Calculated properties

We ran DFT (r2SCAN) on an In atom (bonded to 6 O; 3.87 Å from the defect) at interstitial H (charge -1; as a hydroxyl; nearest metals Ga at 2.4 Å, In at 2.8 Å, In at 3.0 Å, In at 3.2 Å and Ga at 3.2 Å) in amorphous In-Ga-Zn-O (In:Ga:Zn = 3:2:1) (remark: such values missed their lab check, which had only other elements; a learned potential made the glass; it may ionize in a larger cell; metals trap two of the electrons, and in HSE06 such forms are almost never as stable as charge +1; includes a lasting rearrangement of the glass) and found that its ¹¹⁵In NQCC (C_Q) is 189 MHz and its asymmetry parameter η of the electric field gradient tensor is 0.22.